Computed values

fragmentation of surface-bound Mo(NH2)(CO)4 into surface-bound Mo(NH2)(CO)3 and CO on the (001) face of beta-Mo2N terminated by molybdenum and nitrogen; RPBE//rev-vdW-DF2; activation barrier from the adsorbed reactant 0.02 eV
surface reaction CH2NH* → CHNH* + H* on the Al-terminated γ-TiAl(110) surface; optB88-vdW//rev-vdW-DF2 (remark: the same calculation in rev-vdW-DF2 missed its lab check); activation barrier from the adsorbed reactant 0.29 eV; energy of the transition state relative to the gas-phase reactant -1.31 eV
CH2NH2_ad → CHNH2_ad + H_ad on TiSi2(021) (C49 phase, Si termination, axes b > c > a); optB88-vdW//rev-vdW-DF2 (remark: the same calculation in rev-vdW-DF2 missed its lab check); activation barrier from the adsorbed reactant 1.40 eV
Mo(CH3C(O)CHC(CH2)O)* → Mo* + CH3C(O)CHC(CH2)O* on Mo(111); r2SCAN+rVV10//rev-vdW-DF2 (remark: the same calculation in rev-vdW-DF2 missed its lab check; the barrier may be far too high, as the path may not begin at the reactant's lowest pose); activation barrier from the adsorbed reactant 0.38 eV
cyclopentadiene dehydrogenation (CpH* → (Cp)* + H*) on Si-terminated NiSi2(111); RPBE//rev-vdW-DF2; activation barrier from the adsorbed reactant 1.17 eV; energy of the transition state relative to the gas-phase reactant 0.72 eV
the reaction N2H4* → NH2NH* + H* on Ru(0001) precovered with 5.9 NH per nm², 1.02 nm² cell; rev-vdW-DF2 (remark: this method missed its lab check on clean surfaces' barriers); activation barrier from the adsorbed reactant 0.70 eV; reverse activation barrier from the separately adsorbed products 1.29 eV; energy of the transition state less that on the clean surface, both relative to the gas 0.28 eV
reaction AlH2(Cp)* → AlH2* + (Cp)* on Al/Co-terminated CoAl(110); RPBE//rev-vdW-DF2 (remark: the program warned about an electronic state); activation barrier from the adsorbed reactant 0.48 eV; energy of the transition state relative to the gas-phase reactant -1.82 eV
CNC(CH3)NC* → CNC(CH2)NC* + H* on Rh(111) precovered with 9.9 O/nm², slab cell with a surface area of 1.01 nm²; optB88-vdW//rev-vdW-DF2 (remark: the same calculation in rev-vdW-DF2 missed its lab check on clean surfaces' barriers; the layer rearranges into a higher form than its reference, and a lower one may exist; the search may have missed a lower arrangement of the layer); activation barrier from the adsorbed reactant 2.29 eV; reverse activation barrier from the separately adsorbed products 1.17 eV; energy of the transition state less that on the clean surface, both relative to the gas 2.50 eV
splitting of adsorbed C2 into 2 adsorbed carbon atoms on the aluminum-terminated (110) face of Al3Ti; r2SCAN+rVV10//rev-vdW-DF2 (remark: the same calculation in rev-vdW-DF2 missed its lab check; the saddle has no imaginary mode on a rigid slab); activation barrier from the adsorbed reactant 1.41 eV
surface reaction CH3NCH(a) → CH2NCH(a) + H(a) on the N termination of ε-TaN(10-11); rev-vdW-DF2 (remark: this method missed its lab check); activation barrier from the adsorbed reactant 1.21 eV
the reaction SiH3Br* → SiH2Br* + H* on Si-terminated hexagonal MoSi2(10-11); rev-vdW-DF2 (remark: this method missed its lab check; the saddle is mainly another motion than the bond's breaking; further bonds break past the saddle); activation barrier from the adsorbed reactant 0.21 eV; energy of the transition state relative to the gas-phase reactant -0.19 eV
surface reaction CH2CH_ads → CH2_ads + CH_ads at the Al-terminated (001) surface of θ-CuAl2; rev-vdW-DF2 (remark: this method missed its lab check); activation barrier from the adsorbed reactant 1.60 eV
the reaction AlCl2* → AlCl* + Cl* on Al/Ir-terminated IrAl(110); rev-vdW-DF2 (remark: this method missed its lab check); activation barrier from the adsorbed reactant 0.27 eV
surface step CCCCC(ads) → CCC(ads) + C2(ads) on CsCl-structured RuSi(110) with mixed Ru/Si termination; rev-vdW-DF2 (remark: this method missed its lab check; the surface itself rearranges); activation barrier from the adsorbed reactant 1.56 eV
reaction Al(N(CH3)2)(CH3)* → Al(CH3)* + N(CH3)2* on W(110); optB88-vdW//rev-vdW-DF2 (remark: the same calculation in rev-vdW-DF2 missed its lab check); activation barrier from the adsorbed reactant 0.32 eV
CHNH2* → CNH2* + H* on the Si-terminated tetragonal WSi2(112) surface; rev-vdW-DF2 (remark: this method missed its lab check; the surface itself rearranges); activation barrier from the adsorbed reactant 0.97 eV